Computed values

- gaseous SbCl(OMe), name: chloro(methoxo)antimony: ωB97M-V//ωB97X-D3(BJ) (remark: not checked against measurements) electron affinity E(optimized neutral) − E(optimized anion) 1.54 eV